Si2N2O in Cmc21, Al on Si's site next to F on O's site, charge 0 | DFT-r2SCAN | q_Bader(N) averaged over 2 atoms 3.5 Å from the defect center: -2.31 e | Bader effective charge of an individual Si atom at a distance of 3.6 Å from the defect center: 3.13 e
fully NH-covered TiN(111), with NH on the N sites that continue the bulk lattice, surface N atom (bonded to 2 H and 3 Ti; donating 2 H bonds to O; 0.1 Å above the adsorbate-free surface's top heavy atom) beside reacted MeSO3H (split into CH3O3S (with no bond to the surface) and H (on N)), at a coverage of 1.08/nm² | r2SCAN on r2SCAN+rVV10 geometries (remark: an idealized termination; other products may be lower) | ground-state Bader charge of N: -1.54 e | Bader charge on N in the core-hole state, including the charge of the hole: -1.40 e
hydroxylated β-Ga2O3(010), with 5.8 terminal OH and 5.8 bridging OH per nm², N atom (in C8H26HfN4; bonded to H, 2 C and Hf; donating an H bond to O; one of 2 alike) of reacted Hf(NMe2)4 (turned into C8H26HfN4 (with H2 from the slab, on O)), coverage 0.73 per nm² | r2SCAN on r2SCAN+rVV10 geometries (remark: other products may be lower) | ground-state Bader charge of N: -1.28 e | Bader charge on N in the core-hole state, including the charge of the hole: -1.24 e | change in adsorbate Bader electron population from the ground state to the core-hole state (overestimates electron transfer): 0.12
NiSi2 in Fm-3m, N migration by the interstitial mechanism, at the highest saddle for diffusion in three dimensions, N next to 2 Si and 2 Ni | DFT-r2SCAN | net Bader charge of nitrogen: -2.06 e | volume of the N atom's Bader basin: 12.2 Å3
bare Ge(100) slab with p(2×2) dimer buckling, N atom (in C6H18N3Sn; bonded to 2 C and Sn, and to Ge of the surface; one of 2 alike) of the adsorbed product of the step Sn(NMe2)4 → Sn(NMe2)3* + NMe2*, at a coverage of 0.78/nm² | r2SCAN on r2SCAN+rVV10 geometries (remark: the product may have lower forms) | ground-state Bader charge of N: -1.25 e | Bader charge on N in the core-hole state, including the charge of the hole: -1.21 e | change in adsorbate Bader electron population from the ground state to the core-hole state (overestimates electron transfer): 0.38 | spread of the N 1s initial-state shifts across like atoms (highest minus lowest): 0.05 eV
bare β-Si3N4 (0001) surface, surface N atom (bonded to 2 Si, and to Sn of the adsorbate; 0.1 Å below the adsorbate-free surface's top heavy atom) beside intact adsorbed Sn(NMe2)4, at a coverage of 0.67/nm² | r2SCAN on r2SCAN+rVV10 geometries (remark: the surface is metastable, as it has a lower form) | ground-state Bader charge of N: -2.06 e | Bader charge on N in the core-hole state, including the charge of the hole: -1.60 e
amorphous Al2O3 with 7.2 OH per nm², N atom (bonded to 2 C and Hf, and to Al of the surface) of intact adsorbed Hf(NEtMe)4, coverage 0.45 per nm² | r2SCAN on r2SCAN+rVV10 geometries (remark: one small patch, and a learned potential made the glass; the surface is metastable, as it has a lower form; at best metastable, as a reacted form is lower) | ground-state Bader charge of N: -1.39 e | Bader charge on N in the core-hole state, including the charge of the hole: -1.26 e | change in adsorbate Bader electron population from the ground state to the core-hole state (overestimates electron transfer): 0.12
clean Ti(0001) surface, N atom (in C4H10NSi; bonded to 2 C and Si) of reacted SiMe2(NMe2)2 (split into C4H10NSi (on Ti), 2 × H (on Ti) and C2H6N (on Ti)), at a coverage of 0.84/nm² | r2SCAN on r2SCAN+rVV10 geometries (remark: other products may be lower) | ground-state Bader charge of N: -1.55 e
hydroxylated wurtzite ZnO(0001) surface with 5.6 OH per nm² in bridge sites, N atom (in C5H13InNO; bonded to 3 C) of the adsorbed product of the step O-InMe(dmp)* + H2O → O-In(OH)(dmp)* + CH4 (earlier: InMe2(dmp) binds at O-H and loses Me as CH4; dmp = 3-dimethylaminopropyl), at a coverage of 0.92/nm² | r2SCAN on r2SCAN+rVV10 geometries (remark: the slab has an unscreened polarization field; the product may have lower forms) | ground-state Bader charge of N: -1.14 e | Bader charge on N in the core-hole state, including the charge of the hole: -1.14 e | change in adsorbate Bader electron population from the ground state to the core-hole state (overestimates electron transfer): 0.14
clean Cu(111) surface, N atom (bonded to 2 C and Ge, and to Cu of the surface) of intact adsorbed Ge(NMe2)4, at a coverage of 1.14/nm² | r2SCAN on r2SCAN+rVV10 geometries | ground-state Bader charge of N: -1.21 e
aluminium nitride, complex of an yttrium atom occupying an aluminum lattice site and an interstitial hydrogen atom, defect charge of +1 | DFT-r2SCAN | Bader effective charge of an individual N atom at a distance of 0.6 Å from the defect center: -2.06 e | q_Bader(Al) averaged over 3 atoms 2.1 Å from the defect center: 2.39 e | Bader effective charge of an individual N atom at a distance of 2.9 Å from the defect center: -2.40 e | q_Bader(N) at 3.1 Å from the defect centre (mean of 3 atoms, lower-valued of 2 distinct sets there): -2.40 e | Bader charge of one N atom 3.1 Å from the defect center (higher value of the 2 types at that distance): -2.28 e | q_Bader(N) at 3.2 Å from the defect centre (mean of 2 atoms, lower-valued of 2 distinct sets there): -2.39 e
clean monoclinic HfO2(001) surface, N atom (bonded to 2 C and Si, and to Hf of the surface) of intact adsorbed SiMe3(NMe2), at a coverage of 0.95/nm² | r2SCAN on r2SCAN+rVV10 geometries (remark: the surface is metastable, as it has a lower form; a bond of the surface opens) | ground-state Bader charge of N: -1.46 e | Bader charge on N in the core-hole state, including the charge of the hole: -1.30 e | change in adsorbate Bader electron population from the ground state to the core-hole state (overestimates electron transfer): 0.18
Co in Fm-3m, interstitial N, 108-site supercell | DFT-r2SCAN | net Bader charge of nitrogen: -1.22 e | minimum N-Co distance: 1.87 Å | N coordination number (CN): 6 | relaxation volume ΔV_rel: 6.6 Å3 | isotropic elastic dipole P_iso: 8.6 eV
rhombohedral lanthanum aluminum oxide in R-3c, No. 167, complex of a nitrogen atom occupying an oxygen lattice site and a lanthanum-site vacancy, charge +2, atom: N with 2 O at 1.29 to 1.30 Å and 1 La at 2.93 Å, part of the defect | DFT-r2SCAN | ground-state Bader charge of N: 0.64 e
bare Al(111), N atom (bonded to 2 C and Zr, and to Al of the surface; one of 2 alike) of intact adsorbed ZrCp(NMe2)3, coverage 0.91 per nm² | r2SCAN on r2SCAN+rVV10 geometries (remark: partly dissociated, with a bond stretched by over 18%) | ground-state Bader charge of N: -1.44 e | Bader charge on N in the core-hole state, including the charge of the hole: -1.29 e | change in adsorbate Bader electron population from the ground state to the core-hole state (overestimates electron transfer): 0.54 | spread of the N 1s initial-state shifts across like atoms (highest minus lowest): 0.10 eV
h-boron nitride, complex of an aluminum atom occupying a boron lattice site and a carbon atom occupying a boron lattice site, experimental lattice constants, q = -1 | DFT-r2SCAN | Bader effective charge of an individual N atom at a distance of 1.0 Å from the defect center: -1.84 e | Bader effective charge of an individual N atom at a distance of 1.8 Å from the defect center: -2.24 e | Bader effective charge of an individual N atom at a distance of 2.2 Å from the defect center: -1.82 e | q_Bader(B) averaged over 2 atoms 2.2 Å from the defect center: 2.21 e | Bader effective charge of an individual N atom at a distance of 2.3 Å from the defect center: -2.24 e | Bader effective charge of an individual B atom at a distance of 2.7 Å from the defect center: 1.11 e